DFT results

vacant O site near the amorphous HfO<sub>2</sub>/monolayer WS<sub>2</sub> interface, interface 1, depth 4.2 Å into a-HfO<sub>2</sub>, 3 hafnium neighbors by TASK (remark: one site in one model; one charge is only metastable; the same calculation in HSE06 missed its lab check) => trap level E<sub>t</sub>(+1/0) measured from E<sub>V</sub> of the WS<sub>2</sub> monolayer 2.45 eV